Within vdW-DF-cx, monoclinic NiTlS (space group C2/m) (remark: doubtful: the average over energy may be far from the value at the Fermi level itself, and can even change the other way) is found to have a density of states within about 0.2 eV of the Fermi energy of 0.430 states/eV per atom.
trigonal GeGaBiSe (space group P3m1) (constrained to the GeGaSbSe lattice) was studied in r2SCAN+D3(BJ), where its elastic stiffness constant C44 equals 11.45 GPa and its VRH Poisson's ratio equals 0.275.
tetragonal In4AgAl3 (space group P4/mmm) was studied in PET-MAD-S 1.6 (machine-learned potential), where its incompressibility equals 56 GPa.
Within DFT (PBEsol), FeP4 (space group C2221) is found to have a me* of 0.58 mₑ.